DFT results

Compound	Space group	Case	Method	Remark	Magnetic moment per atom [μB/atom]
hexagonal Nb3CoAl3Ga2	P-62m	on the lattice of Nb3CoAl3Si2	r²SCAN	-	0.20
tetragonal FeGa2Te4	P-42m	-3.6% uniaxial strain along [001]	WC	not the ground state	0.56
copper molybdate-III	-	-3% biaxial strain in the (010) plane	HSE12	not the ground state	0.17
VNbO4	Cmm2	-	SCAN	-	0.33
orthorhombic Mn6Al2GaSi3	Immm	-	GGA-PBEsol	-	0.97
tetragonal Pb2Fe2OS2F2	I4/mmm	at 2 GPa	MS0	-	0.87
tetragonal TaFeNi2	I4/mmm	-	LDA	-	0.41
tetragonal CoPdCu2N	P4/mmm	-1.5% biaxial strain in the (001) plane	GGA-PBEsol	-	0.29